Calculated properties

At the r2SCAN+rVV10 level, nickel incorporated on the iron sublattice in FeSi (Pm3̄m, cubic) (sublattice concentration 1/16) shows a spin polarisation near the Fermi level of 20.92 %, a M_tot per cell of 2.149 Bohr magnetons and a highest spin moment of any atom of 0.480 Bohr magnetons. At the DFT-r2SCAN level, lead incorporated on the indium sublattice in FeInF₃ (Pm3̄m, cubic) (sublattice concentration 1/8) shows a spin polarisation near the Fermi level of -98.36 %, a M_tot per cell of 31 Bohr magnetons and a highest spin moment of any atom of 3.519 Bohr magnetons. According to DFT-r2SCAN, a neutral In-on-Cr antisite in InCrFBr2 (P4/mmm) (30-atom cell) (remark: doubtful: the average over energy may be far from the value at the Fermi level itself, and can even change the other way) has a spin polarisation near the Fermi level of 73.64 %. According to DFT-r2SCAN, chlorine incorporated on the oxygen sublattice in spinel VMg₂O₄ (12.5% Cl doping) has a spin polarisation near the Fermi level of 100 % and a M_tot per cell of 3 Bohr magnetons. At the DFT-r2SCAN level, Zr substituting for Ti in K2TiSnO6 (P4mm) (1 in 4) shows a spin polarisation near the Fermi level of -72.79 %. According to DFT-HSE06, the (101) surface of Al₃CuCo₂ (P4/mmm, tetragonal) (8.1 Å slab) has a spin polarisation near the Fermi level of 17.41 % and a highest spin moment of any atom of 1.694 Bohr magnetons. According to DFT-r2SCAN, the (100) surface of Ga₅Co₂Hf (I4/mmm, tetragonal) (5.9 Å slab) (remark: doubtful) has a spin polarisation near the Fermi level of -6.67 %. According to DFT-HSE06, zirconium incorporated on the erbium sublattice in Pt₂Er (Fd3̄m, cubic) (sublattice concentration 1/8) (remark: not the ground state) has a spin polarisation near the Fermi level of -0.96 % and a highest spin moment of any atom of 3.042 Bohr magnetons. According to DFT-r2SCAN, RuCo2Ga4 (I4/mmm) has a spin polarisation near the Fermi level of 1.43 %. At the DFT-PBEsol level, yttrium incorporated on the europium sublattice in Mg₂EuSb₂ (P3̄m1, trigonal) (sublattice concentration 1/6) shows a spin polarisation near the Fermi level of 87.74 %, a M_tot per cell of 35.38 Bohr magnetons and a highest spin moment of any atom of 6.851 Bohr magnetons. According to HSE12, the (010) surface of Zn₆Cu₂Mn (C2/m, monoclinic) (3.8 Å slab) (remark: not the ground state; doubtful) has a spin polarisation near the Fermi level of -8.92 %. At the DFT-HSE06 level, manganese incorporated on the copper sublattice in BiCu₄Mg (F4̄3m, cubic) (sublattice concentration 1/16) shows a spin polarisation near the Fermi level of 2.16 %, a M_tot per cell of 4.597 Bohr magnetons and a highest spin moment of any atom of 4.414 Bohr magnetons. According to DFT-PBEsol, the (112̄0) surface of Ni₃PtFe₄ (R3m, rhombohedral) (3.8 Å slab) (remark: doubtful) has a spin polarisation near the Fermi level of -58.70 %. At the r2SCAN+rVV10 level, niobium incorporated on the titanium sublattice in FeTiK₂O₆ (P4mm, tetragonal) (sublattice concentration 1/4) (remark: doubtful) shows a spin polarisation near the Fermi level of 24.61 %. At the DFT-r2SCAN level, the (110) surface of L21 InPd₂Mn (6.7 Å slab) (remark: doubtful) shows a spin polarisation near the Fermi level of -22.02 %. At the DFT-r2SCAN level, Al₂NiO₄ (I4₁/amd, tetragonal) shows a spin polarisation near the Fermi level of -100 % and a highest spin moment of any atom of 1.631 Bohr magnetons.